First-principles data

A (11-20) slab of SnPbGe2 (R3m) (4.5 Å thin film) was studied in PBE+D3(BJ) (remark: doubtful: it includes the strain energy of another functional's geometry), where its surface formation energy equals 0.59 J m⁻². A (111) slab of antifluorite dilithium telluride (11.3 Å thin film) was studied in PBEsol, where its surface formation energy equals 0.27 J m⁻².